Calculated properties

* clean (111) surface of copper, Cl atom (bonded to C, and to Cu of the surface; one of 2 alike) of intact adsorbed CCl4, surface coverage 1.14 nm⁻²: r2SCAN+rVV10 (remark: at best metastable, as a reacted form is lower) bond length Cl-C 1.80 Å, bond length Cl-Cu (to the surface) 2.64 Å, height above the adsorbate-free surface's top heavy atom 2.6 Å